DFT results

At the r2SCAN+U level, MoZrCa2O6 in #14 shows a largest spin moment within a sphere of 1.10 μB and a best other order less best altermagnet of -9.6 meV per magnetic atom. At the r2SCAN+U+rVV10 level, MnRb2CsBr5 in #140 shows a largest spin moment within a sphere of 4.40 μB. At the DFT-r2SCAN level, MnRh8Pt2 in C2/m shows a largest spin moment within a sphere of 3.71 μB. At the r2SCAN+U level, MnNbO4 in C2/m shows a largest spin moment within a sphere of 3.33 μB. At the DFT-r2SCAN level, Au2Pd4Cr in #1 shows a largest spin moment within a sphere of 3.48 μB. At the DFT-r2SCAN level, KRe7O25P2 in #8 shows a largest spin moment within a sphere of 0.19 μB. At the DFT-r2SCAN level, UNa5S5 in #12 shows a largest spin moment within a sphere of 1.21 μB. At the DFT-r2SCAN level, RhRuCoV in #47 shows a largest spin moment within a sphere of 1.48 μB. According to DFT-r2SCAN, Cu2GdLaO2Te2 in #99 has a largest spin moment within a sphere of 6.86 μB. According to r2SCAN+U, Fe2BiSr3O9 in #164 has a largest spin moment within a sphere of 3.72 μB. At the r2SCAN+rVV10 level, MnAg2SiSe4 in #121 shows a largest spin moment within a sphere of 4.30 μB. According to DFT-r2SCAN, Cu4Pt3Ni in #71 has a largest spin moment within a sphere of 0.99 μB. At the DFT-r2SCAN level, Sn2GaFe3 in #191 shows a largest spin moment within a sphere of 2.47 μB. At the DFT-r2SCAN level, RhMnLaP2 in #119 shows a largest spin moment within a sphere of 3.35 μB. At the r2SCAN+U level, Co2As2O7 in P1 shows a largest spin moment within a sphere of 2.63 μB. At the r2SCAN+rVV10 level, Y6CoTe5 in C2/m shows a largest spin moment within a sphere of 0.63 μB.